{"compound": "ordered Ga₀.₅Al₀.₅N", "space_group": "No. 156", "system": "(112̄0) slab, 7.9 Å film", "method": "PBE", "electron affinity [eV]": 3.66}
{"compound": "YNbPd", "space_group": "I4mm", "method": "PBEsol", "elastic Debye temperature [K]": 261.4}
{"compound": "L1₀-ordered AgAu", "system": "(1 1 0) slab, 12.3 Å film", "method": "PBE", "mean distance to the nearest neighbour [Å]": 2.892, "distance between the film's outermost nuclei [Å]": 10.36, "shortest distance between two atoms [Å]": 2.860}
{"compound": "rutile TiO2", "space_group": "P42/mnm", "system": "neutral O vacancy, 24-atom cell", "method": "LDA", "calculated widest gap near the Fermi level [eV]": 2.058, "calculated gap between filled and empty levels [eV]": 0.000, "measured": "undoped TiO2 (rutile, P42/mnm): band gap 3.0 eV (direct)"}